Relaxed structures from a DFT study of O on N's site at the threading edge (a-type) dislocation in AlN (P63mc)

They can include metastable forms and reference structures, such as a clean host or a free molecule. Learned potentials proposed many of the starting structures, and made any amorphous part.

The defect in the dipole's cell (Al340N339O, charge -1), relaxed in r2SCAN:
680
Lattice="26.4386 0 -0.0002 1.6211 26.9622 -0.0001 0 0 9.9566" pbc="T T T"
N 9.006 9.053 1.825
N 22.247 16.187 1.824
N 23.657 18.896 1.825
O 19.77 22.093 1.833
N 22.146 0.111 1.899
N 18.881 0.176 1.901
N 25.453 0.222 1.899
N 2.344 0.401 1.897
N 15.546 0.391 1.898
N 5.663 0.582 1.899
N 12.23 0.589 1.9
N 8.949 0.671 1.901
N 20.544 2.803 1.896
N 23.772 2.799 1.897
N 0.607 2.904 1.898
N 17.299 2.902 1.9
N 3.924 3.078 1.899
N 13.99 3.096 1.9
N 7.284 3.294 1.902
N 10.634 3.312 1.903
N 18.996 5.516 1.895
N 22.171 5.462 1.893
N 25.354 5.491 1.894
N 2.14 5.612 1.899
N 15.791 5.649 1.901
N 5.434 5.829 1.907
N 12.502 5.879 1.909
N 8.987 6.243 1.935
N 20.663 8.182 1.885
N 23.724 8.159 1.885
N 26.78 8.237 1.885
N 17.627 8.298 1.886
N 3.349 8.42 1.883
N 14.649 8.491 1.883
N 6.236 8.71 1.861
N 11.784 8.773 1.859
N 22.21 10.868 1.875
N 25.199 10.899 1.875
N 19.235 10.97 1.878
N 1.712 11.071 1.879
N 16.306 11.178 1.881
N 4.616 11.329 1.875
N 13.403 11.4 1.874
N 7.507 11.597 1.862
N 10.502 11.621 1.861
N 20.751 13.619 1.866
N 23.705 13.553 1.861
N 26.631 13.717 1.872
N 17.857 13.877 1.88
N 3.091 13.979 1.878
N 14.935 14.069 1.877
N 6.013 14.207 1.874
N 12.002 14.246 1.873
N 9.006 14.296 1.872
N 25.14 16.33 1.856
N 1.571 16.635 1.876
N 19.412 16.582 1.881
N 4.505 16.847 1.878
N 16.469 16.752 1.874
N 13.514 16.902 1.877
N 7.495 16.962 1.878
N 10.513 16.979 1.878
N 21.104 19.292 1.935
N 26.412 19.277 1.865
N 18.091 19.426 1.866
N 2.911 19.482 1.877
N 5.929 19.61 1.882
N 12.05 19.647 1.883
N 15.09 19.556 1.88
N 8.987 19.666 1.883
N 24.108 21.742 1.905
N 27.416 22.018 1.895
N 4.191 22.193 1.89
N 16.8 22.167 1.891
N 7.371 22.3 1.89
N 10.528 22.33 1.89
N 13.669 22.283 1.889
N 22.091 24.35 1.905
N 25.494 24.485 1.9
N 2.404 24.696 1.895
N 18.695 24.667 1.894
N 5.694 24.866 1.894
N 15.401 24.857 1.894
N 8.94 24.966 1.895
N 12.163 24.964 1.895
Al 22.246 17.906 2.435
Al 22.76 20.405 2.44
Al 18.321 21.19 2.433
Al 20.292 23.707 2.425
Al 22.152 1.927 2.474
Al 18.908 1.989 2.474
Al 25.426 2.02 2.476
Al 2.297 2.19 2.478
Al 15.607 2.183 2.476
Al 5.634 2.381 2.478
Al 12.279 2.391 2.478
Al 8.961 2.482 2.478
Al 20.572 4.604 2.478
Al 23.765 4.6 2.478
Al 0.55 4.696 2.48
Al 17.367 4.703 2.479
Al 3.824 4.863 2.483
Al 14.104 4.886 2.482
Al 7.175 5.077 2.506
Al 10.739 5.106 2.499
Al 19.109 7.315 2.482
Al 22.187 7.259 2.481
Al 25.276 7.288 2.482
Al 1.911 7.403 2.485
Al 16.064 7.446 2.485
Al 4.92 7.595 2.488
Al 13.084 7.644 2.487
Al 7.765 7.904 2.492
Al 10.277 7.949 2.499
Al 20.695 9.977 2.479
Al 23.712 9.951 2.479
Al 26.722 10.031 2.481
Al 17.71 10.1 2.481
Al 3.246 10.217 2.481
Al 14.777 10.297 2.48
Al 6.15 10.489 2.478
Al 11.88 10.546 2.478
Al 9.011 10.751 2.477
Al 22.211 12.651 2.473
Al 25.205 12.68 2.475
Al 19.24 12.764 2.476
Al 1.711 12.864 2.478
Al 16.337 12.988 2.476
Al 4.618 13.12 2.478
Al 13.419 13.19 2.477
Al 7.53 13.349 2.481
Al 10.495 13.371 2.481
Al 23.719 15.314 2.465
Al 20.737 15.396 2.468
Al 26.648 15.499 2.474
Al 17.886 15.695 2.47
Al 3.097 15.775 2.477
Al 14.953 15.866 2.475
Al 6.027 15.982 2.48
Al 11.998 16.021 2.479
Al 9.009 16.066 2.481
Al 25.118 18.095 2.459
Al 1.5 18.432 2.474
Al 19.548 18.429 2.453
Al 16.559 18.548 2.465
Al 4.451 18.632 2.478
Al 7.471 18.743 2.478
Al 13.552 18.687 2.475
Al 10.516 18.76 2.478
Al 25.881 21.008 2.456
Al 2.639 21.251 2.469
Al 15.207 21.34 2.469
Al 5.81 21.391 2.473
Al 12.089 21.432 2.475
Al 8.959 21.45 2.475
Al 23.849 23.539 2.461
Al 27.227 23.792 2.468
Al 16.996 23.942 2.464
Al 4.088 23.974 2.472
Al 7.338 24.087 2.474
Al 10.551 24.12 2.474
Al 13.757 24.069 2.472
Al 22.122 26.208 2.466
Al 25.442 26.289 2.471
Al 18.785 26.446 2.466
Al 2.338 26.481 2.474
Al 15.469 26.646 2.473
Al 5.658 26.656 2.474
Al 8.942 26.763 2.475
Al 12.195 26.761 2.475
N 7.732 7.822 4.347
N 10.305 7.848 4.348
N 9.014 10.721 4.333
N 23.734 15.279 4.341
N 20.718 15.352 4.347
N 22.249 17.838 4.301
N 25.115 18.08 4.327
N 18.372 21.187 4.336
N 20.338 23.712 4.342
N 18.905 2.014 4.387
N 22.155 1.951 4.387
N 25.43 2.047 4.386
N 2.301 2.221 4.387
N 15.605 2.211 4.388
N 5.64 2.409 4.392
N 12.275 2.416 4.393
N 8.962 2.505 4.393
N 20.573 4.617 4.383
N 23.767 4.614 4.382
N 0.55 4.715 4.384
N 17.37 4.717 4.385
N 3.822 4.886 4.388
N 14.109 4.905 4.39
N 7.197 5.114 4.395
N 10.73 5.133 4.397
N 19.113 7.309 4.374
N 22.188 7.258 4.374
N 25.274 7.287 4.374
N 1.901 7.397 4.372
N 16.078 7.433 4.373
N 4.892 7.573 4.366
N 13.117 7.615 4.367
N 23.715 9.939 4.368
N 20.692 9.962 4.368
N 26.73 10.016 4.368
N 17.703 10.078 4.369
N 3.254 10.197 4.369
N 14.772 10.272 4.37
N 6.156 10.461 4.359
N 11.876 10.513 4.358
N 22.21 12.628 4.359
N 19.222 12.733 4.362
N 25.22 12.657 4.36
N 1.73 12.843 4.366
N 16.32 12.959 4.368
N 4.636 13.097 4.366
N 13.404 13.165 4.365
N 7.541 13.328 4.356
N 10.488 13.35 4.356
N 26.664 15.48 4.357
N 17.864 15.658 4.362
N 3.113 15.753 4.367
N 14.937 15.844 4.367
N 6.038 15.966 4.365
N 11.988 16.005 4.365
N 9.009 16.054 4.364
N 1.498 18.412 4.364
N 19.508 18.363 4.355
N 16.551 18.532 4.363
N 4.453 18.622 4.37
N 7.471 18.738 4.371
N 13.546 18.678 4.37
N 10.513 18.755 4.371
N 22.705 20.518 4.362
N 25.863 21.02 4.381
N 2.632 21.258 4.382
N 15.222 21.34 4.374
N 5.807 21.398 4.38
N 12.093 21.436 4.378
N 8.958 21.457 4.379
N 23.84 23.585 4.388
N 27.223 23.821 4.385
N 4.089 23.997 4.384
N 17.01 23.96 4.383
N 7.34 24.105 4.383
N 10.553 24.134 4.383
N 13.762 24.084 4.383
N 22.122 26.24 4.39
N 25.445 26.324 4.388
N 2.342 26.514 4.386
N 18.79 26.478 4.383
N 5.662 26.685 4.387
N 15.469 26.671 4.388
N 8.945 26.786 4.387
N 12.195 26.782 4.388
Al 5.424 5.839 4.944
Al 12.52 5.886 4.942
Al 8.998 6.301 4.865
Al 9.009 8.995 4.947
Al 23.594 18.891 4.929
Al 24.073 21.747 4.94
Al 22.15 0.138 4.961
Al 18.879 0.205 4.963
Al 25.455 0.248 4.962
Al 2.344 0.429 4.964
Al 15.548 0.416 4.966
Al 5.665 0.605 4.963
Al 12.234 0.607 4.964
Al 8.952 0.687 4.963
Al 20.545 2.821 4.964
Al 23.774 2.82 4.963
Al 0.607 2.928 4.963
Al 17.299 2.923 4.963
Al 3.924 3.104 4.962
Al 13.993 3.118 4.962
Al 7.286 3.321 4.956
Al 10.636 3.333 4.956
Al 19.001 5.524 4.963
Al 22.172 5.471 4.964
Al 25.351 5.504 4.963
Al 2.131 5.625 4.96
Al 15.803 5.658 4.959
Al 20.664 8.181 4.967
Al 23.724 8.16 4.967
Al 26.778 8.235 4.968
Al 17.631 8.29 4.967
Al 3.344 8.409 4.968
Al 14.657 8.475 4.967
Al 6.239 8.679 4.96
Al 11.781 8.735 4.96
Al 22.208 10.861 4.968
Al 25.204 10.89 4.969
Al 19.228 10.958 4.968
Al 1.72 11.058 4.968
Al 16.3 11.159 4.966
Al 4.628 11.309 4.966
Al 13.394 11.378 4.966
Al 7.521 11.57 4.965
Al 10.495 11.594 4.965
Al 23.709 13.539 4.966
Al 20.74 13.602 4.965
Al 26.64 13.706 4.966
Al 17.846 13.856 4.962
Al 3.106 13.96 4.966
Al 14.925 14.05 4.966
Al 6.028 14.188 4.968
Al 11.993 14.227 4.968
Al 9.009 14.282 4.967
Al 22.244 16.165 4.965
Al 25.132 16.327 4.959
Al 19.404 16.544 4.955
Al 1.575 16.617 4.965
Al 16.468 16.733 4.965
Al 4.51 16.831 4.969
Al 13.51 16.887 4.968
Al 7.498 16.952 4.969
Al 10.512 16.969 4.969
Al 21.111 19.117 4.977
Al 26.371 19.254 4.968
Al 18.113 19.389 4.972
Al 2.891 19.468 4.971
Al 15.101 19.542 4.969
Al 5.922 19.605 4.971
Al 12.054 19.64 4.969
Al 8.987 19.663 4.97
Al 27.391 22.024 4.959
Al 4.18 22.202 4.966
Al 16.827 22.162 4.964
Al 7.369 22.308 4.967
Al 10.534 22.335 4.967
Al 13.686 22.283 4.967
Al 22.118 24.399 4.961
Al 25.489 24.509 4.961
Al 2.397 24.718 4.964
Al 18.699 24.697 4.975
Al 5.692 24.886 4.965
Al 15.411 24.869 4.967
Al 8.943 24.981 4.965
Al 12.17 24.975 4.965
Al 19.823 22.092 5.081
N 6.236 8.71 6.839
N 11.784 8.773 6.837
N 9.006 9.053 6.803
N 7.507 11.597 6.84
N 10.502 11.621 6.839
N 20.751 13.619 6.843
N 23.705 13.555 6.841
N 26.63 13.719 6.849
N 22.247 16.194 6.821
N 25.137 16.337 6.831
N 19.403 16.569 6.846
N 23.647 18.902 6.775
N 21.072 19.229 6.837
N 26.407 19.279 6.849
N 18.079 19.412 6.844
N 24.125 21.761 6.844
N 19.904 22.002 6.843
N 16.81 22.156 6.848
N 22.149 0.118 6.878
N 18.882 0.181 6.88
N 25.455 0.224 6.876
N 2.345 0.401 6.875
N 15.549 0.392 6.878
N 5.663 0.582 6.877
N 12.232 0.588 6.878
N 8.95 0.67 6.879
N 20.545 2.805 6.875
N 23.773 2.801 6.875
N 0.607 2.905 6.876
N 17.3 2.903 6.878
N 3.924 3.078 6.877
N 13.99 3.096 6.879
N 7.284 3.293 6.88
N 10.635 3.312 6.881
N 18.996 5.516 6.874
N 22.171 5.462 6.871
N 25.354 5.492 6.873
N 2.14 5.612 6.877
N 15.791 5.65 6.879
N 5.434 5.829 6.885
N 12.502 5.879 6.888
N 8.987 6.243 6.913
N 20.663 8.183 6.863
N 23.724 8.16 6.863
N 26.78 8.238 6.864
N 17.627 8.298 6.865
N 3.349 8.421 6.861
N 14.648 8.491 6.862
N 22.21 10.869 6.853
N 25.198 10.899 6.854
N 19.235 10.971 6.856
N 1.711 11.072 6.857
N 16.306 11.177 6.859
N 4.616 11.329 6.854
N 13.402 11.4 6.852
N 17.855 13.874 6.855
N 3.091 13.979 6.856
N 14.934 14.068 6.855
N 6.013 14.207 6.852
N 12.002 14.245 6.851
N 9.005 14.296 6.85
N 1.571 16.636 6.854
N 16.465 16.749 6.853
N 4.504 16.847 6.856
N 13.512 16.901 6.856
N 7.495 16.962 6.856
N 10.512 16.979 6.856
N 2.909 19.481 6.856
N 5.928 19.61 6.86
N 12.049 19.646 6.86
N 15.087 19.554 6.857
N 8.987 19.666 6.861
N 27.418 22.02 6.86
N 4.192 22.193 6.866
N 7.371 22.3 6.867
N 10.529 22.33 6.866
N 13.673 22.28 6.863
N 22.11 24.37 6.888
N 25.499 24.49 6.878
N 2.405 24.697 6.872
N 18.707 24.669 6.881
N 5.694 24.866 6.872
N 15.406 24.853 6.872
N 8.941 24.966 6.873
N 12.165 24.963 6.873
Al 22.238 17.923 7.445
Al 25.104 18.103 7.445
Al 25.891 21.019 7.438
Al 2.64 21.253 7.444
Al 15.215 21.34 7.449
Al 23.857 23.545 7.446
Al 27.23 23.793 7.446
Al 17.006 23.928 7.445
Al 4.089 23.974 7.449
Al 13.76 24.067 7.45
Al 25.444 26.293 7.449
Al 22.153 1.929 7.454
Al 18.908 1.99 7.455
Al 25.427 2.021 7.454
Al 2.298 2.19 7.456
Al 15.608 2.183 7.457
Al 5.634 2.381 7.456
Al 12.28 2.389 7.456
Al 8.961 2.481 7.456
Al 20.572 4.605 7.457
Al 23.765 4.601 7.457
Al 0.551 4.697 7.458
Al 17.367 4.703 7.458
Al 3.824 4.863 7.462
Al 14.105 4.886 7.461
Al 7.175 5.077 7.484
Al 10.74 5.105 7.478
Al 19.109 7.315 7.46
Al 22.187 7.26 7.459
Al 25.276 7.288 7.46
Al 1.911 7.403 7.464
Al 16.064 7.446 7.463
Al 4.92 7.595 7.466
Al 13.084 7.643 7.465
Al 7.765 7.904 7.47
Al 10.277 7.949 7.478
Al 20.695 9.978 7.458
Al 23.712 9.952 7.458
Al 26.722 10.032 7.46
Al 17.71 10.1 7.459
Al 3.245 10.218 7.46
Al 14.777 10.296 7.458
Al 6.15 10.489 7.456
Al 11.879 10.545 7.456
Al 9.011 10.751 7.455
Al 22.21 12.652 7.453
Al 25.205 12.682 7.455
Al 19.24 12.764 7.456
Al 1.71 12.865 7.456
Al 16.335 12.986 7.455
Al 4.617 13.12 7.457
Al 13.418 13.189 7.456
Al 7.529 13.349 7.459
Al 10.494 13.371 7.459
Al 23.72 15.319 7.45
Al 20.731 15.397 7.451
Al 26.645 15.503 7.452
Al 17.881 15.689 7.454
Al 3.096 15.775 7.456
Al 14.95 15.864 7.455
Al 6.027 15.982 7.459
Al 11.997 16.02 7.458
Al 9.008 16.066 7.459
Al 1.497 18.432 7.455
Al 19.522 18.408 7.468
Al 16.552 18.544 7.457
Al 4.45 18.632 7.456
Al 7.471 18.743 7.457
Al 13.549 18.687 7.455
Al 10.515 18.76 7.456
Al 22.83 20.442 7.45
Al 18.351 21.183 7.458
Al 5.81 21.391 7.451
Al 12.091 21.432 7.452
Al 8.959 21.45 7.453
Al 20.329 23.655 7.483
Al 7.338 24.087 7.452
Al 10.551 24.119 7.452
Al 22.125 26.211 7.45
Al 18.791 26.441 7.459
Al 2.339 26.482 7.451
Al 15.472 26.642 7.452
Al 5.658 26.656 7.452
Al 8.942 26.763 7.453
Al 12.196 26.76 7.452
N 4.892 7.573 9.345
N 13.117 7.614 9.345
N 7.732 7.822 9.325
N 10.305 7.848 9.326
N 23.714 9.941 9.346
N 20.692 9.962 9.346
N 26.728 10.018 9.347
N 17.703 10.077 9.348
N 3.253 10.198 9.347
N 14.771 10.27 9.348
N 6.156 10.461 9.338
N 11.876 10.513 9.336
N 9.014 10.721 9.312
N 22.208 12.632 9.337
N 19.223 12.734 9.341
N 25.213 12.666 9.339
N 1.728 12.842 9.344
N 16.318 12.954 9.347
N 4.635 13.097 9.344
N 13.403 13.164 9.344
N 7.54 13.328 9.335
N 10.488 13.35 9.334
N 23.715 15.305 9.323
N 20.71 15.358 9.326
N 26.661 15.478 9.335
N 17.856 15.645 9.345
N 3.111 15.752 9.345
N 14.933 15.841 9.346
N 6.037 15.965 9.344
N 11.986 16.004 9.344
N 9.008 16.053 9.343
N 22.164 17.93 9.304
N 25.109 18.071 9.311
N 19.457 18.322 9.341
N 1.5 18.411 9.343
N 16.522 18.527 9.348
N 4.454 18.621 9.349
N 7.471 18.737 9.35
N 13.534 18.677 9.349
N 10.509 18.754 9.35
N 22.993 20.511 9.293
N 18.221 21.201 9.343
N 22.154 1.949 9.366
N 18.904 2.007 9.367
N 25.431 2.049 9.364
N 2.301 2.223 9.365
N 15.607 2.205 9.368
N 5.64 2.411 9.37
N 12.275 2.418 9.371
N 8.961 2.506 9.371
N 20.573 4.615 9.362
N 23.766 4.614 9.361
N 0.55 4.716 9.362
N 17.37 4.715 9.364
N 3.822 4.887 9.366
N 14.11 4.904 9.368
N 7.198 5.115 9.374
N 10.73 5.134 9.375
N 19.114 7.309 9.353
N 22.188 7.257 9.353
N 25.273 7.287 9.352
N 1.9 7.398 9.351
N 16.078 7.432 9.352
N 25.943 21.042 9.361
N 2.653 21.261 9.359
N 15.178 21.348 9.354
N 5.812 21.399 9.358
N 12.079 21.438 9.355
N 8.956 21.457 9.356
N 23.868 23.586 9.375
N 20.338 23.667 9.4
N 27.237 23.829 9.364
N 4.093 24 9.362
N 16.989 23.967 9.362
N 7.34 24.106 9.362
N 10.55 24.136 9.361
N 13.753 24.089 9.361
N 22.123 26.23 9.374
N 25.449 26.328 9.366
N 2.345 26.519 9.364
N 18.791 26.456 9.37
N 5.663 26.687 9.365
N 15.465 26.675 9.365
N 8.944 26.787 9.366
N 12.193 26.785 9.366
Al 8.998 6.301 9.843
Al 22.148 0.132 9.937
Al 18.877 0.191 9.938
Al 25.457 0.25 9.94
Al 2.346 0.431 9.943
Al 15.552 0.403 9.941
Al 5.665 0.606 9.942
Al 12.232 0.609 9.941
Al 8.951 0.689 9.941
Al 20.544 2.817 9.941
Al 23.774 2.819 9.941
Al 0.607 2.929 9.941
Al 17.299 2.919 9.941
Al 3.924 3.105 9.94
Al 13.994 3.115 9.939
Al 7.286 3.322 9.934
Al 10.636 3.334 9.934
Al 19.001 5.523 9.941
Al 22.171 5.471 9.942
Al 25.351 5.504 9.941
Al 2.131 5.626 9.938
Al 15.803 5.657 9.937
Al 5.424 5.839 9.922
Al 12.52 5.885 9.92
Al 20.664 8.181 9.945
Al 23.723 8.161 9.945
Al 26.777 8.236 9.946
Al 17.632 8.29 9.945
Al 3.343 8.409 9.947
Al 14.657 8.474 9.945
Al 6.239 8.679 9.938
Al 11.781 8.734 9.938
Al 9.009 8.995 9.925
Al 22.208 10.864 9.946
Al 25.201 10.895 9.946
Al 19.228 10.959 9.946
Al 1.72 11.058 9.947
Al 16.299 11.158 9.944
Al 4.628 11.309 9.945
Al 13.394 11.377 9.945
Al 7.521 11.57 9.943
Al 10.495 11.593 9.944
Al 20.74 13.611 9.943
Al 23.701 13.556 9.943
Al 26.639 13.706 9.945
Al 17.844 13.853 9.941
Al 3.105 13.96 9.944
Al 14.925 14.049 9.944
Al 6.027 14.188 9.946
Al 11.993 14.227 9.946
Al 9.008 14.281 9.945
Al 22.219 16.226 9.922
Al 25.131 16.326 9.939
Al 1.572 16.617 9.942
Al 19.395 16.556 9.933
Al 16.466 16.733 9.94
Al 4.509 16.831 9.947
Al 13.509 16.887 9.946
Al 7.498 16.952 9.947
Al 10.511 16.969 9.947
Al 23.58 18.893 9.918
Al 26.37 19.259 9.938
Al 18.1 19.405 9.925
Al 21.017 19.428 9.914
Al 2.893 19.47 9.948
Al 15.088 19.549 9.943
Al 5.922 19.605 9.949
Al 12.048 19.642 9.947
Al 8.984 19.664 9.948
Al 24.17 21.745 9.93
Al 19.989 21.767 9.908
Al 27.429 22.034 9.944
Al 4.19 22.204 9.946
Al 16.787 22.173 9.942
Al 7.37 22.309 9.946
Al 10.527 22.337 9.946
Al 13.666 22.288 9.945
Al 22.104 24.37 9.93
Al 25.497 24.515 9.937
Al 18.719 24.637 9.936
Al 2.403 24.724 9.943
Al 5.694 24.888 9.944
Al 15.407 24.874 9.94
Al 8.942 24.982 9.944
Al 12.166 24.979 9.943
